When orthorhombic HgAuTeI in Pmma, #51 is calculated with HSE06+D3, the volume is 31.3 Å^3/atom.
We ran r²SCAN on a (110) slab of cubic Ti2WAl in Fm-3m, #225 and found that its surface energy is 2.37 J m⁻².
When monoclinic Rb8WMo8Sb6TeO48 in C2, #5 is calculated with HSE06, the theoretical band-gap energy (incl. SOC) is 1.70 eV.
When orthorhombic Zn2AlAsSe2 in Imm2, #44 is calculated with r²SCAN, the volume is 22.8 Å^3/atom.
In experiments on PdF2 (P42/mnm), the density is 5.8 g/cm³ (tetragonal). We ran HSE06 on rutile PdF2 in P42/mnm and found that its theoretical minimum direct band gap is 3.20 eV, its theoretical band-gap energy (incl. SOC) is 3.16 eV, its mass density is 5.62 g/cc and its energy relative to competing phases is -168 meV atom⁻¹.
When a (110) slab of cubic Na3SrNb4O12 in Im-3, #204 is calculated with r²SCAN, the surface energy is 1.28 J m⁻².
When the H(i) defect in monoclinic LiAgSiTe3 in Cc, #9 is calculated with r2SCAN+rVV10, against HSE06's band edges, the donor energy level below the bottom of the conduction band is 1.28 eV, the defect acceptor level above the valence band edge is 0.55 eV, the depth of the defect's deepest level from the nearer band edge is 0.55 eV and the E_f(H_i⁺, E_F = E_VBM) is 0.77 eV.
We ran r²SCAN on MoRe7Al4 in Cm and found that its average vacancy-set energy is 2.54 eV.
We ran r²SCAN on T2-phase Ta5GeB2 and found that its bulk modulus K is 249 GPa.
We ran r²SCAN on rhombohedral BaB6C15N3 in R32, #155 and found that its bulk modulus K is 87 GPa.
When monoclinic Nb5Ni6Sn6 in Cm, #8 (temperature: 1200) is calculated with PET-MAD, the difference between the highest and lowest coefficients of linear thermal expansion along the lattice axes over 300–1200 K, from molecular dynamics with a universal machine-learning interatomic potential is 0.4 ppm/°C.
We ran r2SCAN+U on rhombohedral Ni37MnO38 in R-3, #148 and found that its mass density is 6.74 g/cc and its energy relative to competing phases is 2 meV atom⁻¹.
We ran r2SCAN+rVV10 on a (11-20) slab of hexagonal sodium peroxide (Na2O2) in P-62m, #189 and found that its surface energy is 0.72 J m⁻².
We ran r²SCAN on Nb10Co2Pt3 in Pnnm (remark: with spin-orbit coupling) and found that its energy relative to competing phases is 42 meV atom⁻¹.
We ran HSE06 on orthorhombic AgAu2Sc3O6 in Cmcm, #63 and found that its formation energy from the elements is -2.35 eV per atom.
When the H(i) defect in cubic Ti6Fe7Al16 in Fm-3m, #225 is calculated with r²SCAN, the single-atom hydrogen binding energy in the host is 0.74 eV, the relaxation volume Ω_rel of an interstitial hydrogen atom is -0.3 Å3 and the change in the cell's net magnetic moment due to a single hydrogen interstitial is -0.61 μ_B.